Task: estimate the MACE-MPA-0 (machine-learned potential) result for HfZr2TiSi4 (Pmm2).
Answer: formation energy from the elements -0.53 eV atom⁻¹

Task: estimate the LDA result for IrPt2Ni5Si8 (Pm) (+2.4% biaxial strain in the (001) plane).
Answer: theoretical band-gap energy 0.00 eV